Calculated properties

According to r2SCAN, Sr3Rh6Bi5 (space group Pmmn, No. 59) has an enthalpy of formation of -0.47 eV atom⁻¹.
According to r²SCAN+rVV10, Nd2H2I3Br (space group P3m1) has an enthalpy of formation of -1.52 eV atom⁻¹.
According to r²SCAN+U, NaScPuBr6 (space group P-31c) has an enthalpy of formation of -1.91 eV atom⁻¹.
According to r2SCAN, MnAu6Ga (space group C2/m, No. 12) has an enthalpy of formation of -0.15 eV atom⁻¹.
According to r2SCAN, HfPtAg (space group P4/nmm) has an enthalpy of formation of -0.72 eV atom⁻¹.
At the r²SCAN+U level, CuPd2PtO6 (space group Cmmm, No. 65) shows an enthalpy of formation of -0.67 eV atom⁻¹.
According to r2SCAN, CaLaC4 (space group C2/m, No. 12) has an enthalpy of formation of -0.21 eV atom⁻¹.
According to r2SCAN, Ti6Co5Ir (space group Immm) has an enthalpy of formation of -0.52 eV atom⁻¹.
According to r²SCAN+U, KCu2H3P2O8F2 (space group C2/m) has an enthalpy of formation of -1.91 eV atom⁻¹.
At the r2SCAN level, W2Ru3Ga (space group P4/mmm, No. 123) shows an enthalpy of formation of -0.09 eV atom⁻¹.
At the r2SCAN level, KTl4F12 (space group Im-3, No. 204) shows an enthalpy of formation of -2.09 eV atom⁻¹.
At the r²SCAN+U level, Na2Ba6Mn2Ta2O17 (space group P-3m1, No. 164) shows an enthalpy of formation of -2.83 eV atom⁻¹.
According to r²SCAN+U, SrTi11O20 (space group P-1) has an enthalpy of formation of -3.26 eV atom⁻¹.
According to r²SCAN+U, CeGaSn2Cl8 (space group P-1, No. 2) has an enthalpy of formation of -1.54 eV atom⁻¹.
According to r²SCAN+rVV10, Ac4N2S3 (space group Pnnm) has an enthalpy of formation of -2.15 eV atom⁻¹.
According to r²SCAN+rVV10, KNa2IrBr6 (space group R3) has an enthalpy of formation of -1.20 eV atom⁻¹.
At the r2SCAN level, cubic double perovskite Ba2HoTaO6 shows an enthalpy of formation of -3.50 eV atom⁻¹.
According to r²SCAN+rVV10, RbPbP (space group P3m1) has an enthalpy of formation of -0.37 eV atom⁻¹.
According to r2SCAN, Np2Co2In (space group P4/mbm, No. 127) has an enthalpy of formation of -0.12 eV atom⁻¹.
At the r²SCAN+rVV10 level, K2CaNpSe4 (space group P2/m, No. 10) shows an enthalpy of formation of -1.81 eV atom⁻¹.
At the r²SCAN+U level, Pu(OH)2Br (space group P21/m, No. 11) shows an enthalpy of formation of -2.09 eV atom⁻¹.
At the r2SCAN level, MnPd12In3 (space group P4/mmm, No. 123) shows an enthalpy of formation of -0.44 eV atom⁻¹.
According to r2SCAN, Sr2Pt4Si3 (space group I-4m2, No. 119) has an enthalpy of formation of -0.93 eV atom⁻¹.
At the r²SCAN+U level, Ba3U2PuO9 (space group C2/m, No. 12) shows an enthalpy of formation of -3.40 eV atom⁻¹.
According to r²SCAN+rVV10, C13H6Br2ClN2O3Re (space group P-1, No. 2) has an enthalpy of formation of -0.23 eV atom⁻¹.
At the r2SCAN level, DyPd2Si (space group Pnma, No. 62) shows an enthalpy of formation of -1.02 eV atom⁻¹.
At the r2SCAN level, Ti6Ir5Cu (space group Immm, No. 71) shows an enthalpy of formation of -0.81 eV atom⁻¹.
At the r2SCAN level, NiZn7 (space group Fm-3m, No. 225) shows an enthalpy of formation of -0.06 eV atom⁻¹.
According to r²SCAN+U, KFeF4 (space group Pnma, No. 62) has an enthalpy of formation of -2.84 eV atom⁻¹.
According to r2SCAN, PuPd5Al2 (space group I4/mmm, No. 139) has an enthalpy of formation of -0.85 eV atom⁻¹.
At the r2SCAN level, Ba4MnPa3O12 (space group Im-3m, No. 229) shows an enthalpy of formation of -3.35 eV atom⁻¹.
According to r2SCAN, Hf2GeSb (space group P63/mmc, No. 194) has an enthalpy of formation of -0.70 eV atom⁻¹.